Calculated properties

Calculations on Cu2CdSiSTe2Se in Cm with evGW0@r2SCAN yield a calculated bandgap energy of 1.00 eV.
Calculations on Al2 As3 Ga2 Sb1 in C2 (-3% biaxial strain in the (001) plane) with HSE06 yield a cell parameter a of 12.57 Å, a cell parameter along the b axis of 5.628 Å, a lattice parameter c of 5.904 Å, a density ρ of 4.777 g/cm³, a nearest-neighbor distance averaged over all atoms of 2.450 Å and a d_min(Sb–first shell) of 2.575 Å.
Calculations on Ba1 N1 O2 Ta1 in P4mm with SCAN yield a mean atomic volume of 14.3 Å^3/atom.
With PET-OMat-S (machine-learned potential), we obtain for Ge1 Hf1 Pd1 Si1 in Pmn2₁ a formation energy from the elements of -0.41 eV per atom.
With r²SCAN, we obtain for Li2 O4 Rb1 V1 in I4̄2m (on the lattice of KLi2VO4) a total (electronic + ionic) dielectric constant of 8.0.
Calculations on Nb1 Pt2 W1 in Pmmm with PBEsol yield a calculated bandgap energy of 0.00 eV.
With r²SCAN, we obtain for C1 Ta1 V1 in R3m a calculated bandgap energy of 0.00 eV.
Calculations on Rh1 Ta3 in Pm3̄n with r²SCAN yield a calculated bandgap energy of 0.00 eV. In experiments on it, the band gap is 0 eV (A15, a metal, no gap).
Calculations on SrNb2Ir2 in I4/mmm with AM05 yield a mean density of states in a window of roughly ±0.2 eV centred on EF of 0.489 states/eV per atom.
With BEEF-vdW, we obtain for Bi4 Ge1 S1 Te6 in P3̄m1 a directionally averaged hole effective mass (harmonic mean) of 0.316 m_e.
Calculations on Co3 Ni2 Pt1 in P4/mmm with r²SCAN yield a formation energy from the elements of 0.00 eV per atom.
With HSEsol, we obtain for Pt3 S8 Ti1 in P3̄m1 a calculated smallest direct gap of 0.789 eV.
With PBEsol, we obtain for Nb1 Ti6 V2 Zn3 in Cmmm a formation energy from the elements of -0.09 eV per atom.
With r2SCAN+rVV10+SOC, we obtain for Ag1 Sn1 Sr1 Zn2 in Imm2 a formation energy from the elements of -0.30 eV per atom.
Calculations on As2 Na4 Zn1 in R3̄m with PBEsol yield a Debye temperature from elastic wave velocities of 219.8 K.
With HSE06, we obtain for Al5 Ga1 Sb6 in C222 a calculated bandgap energy of 1.55 eV.